Formula & Method & Shortest film–substrate distance [Å] & Interface dipole (ID) [eV] \\
\hline
I4/mmm TiAl3(001) on Fm-3m NaCl(100), fit 2 & r2SCAN+rVV10 & 3.00 & 1.10 \\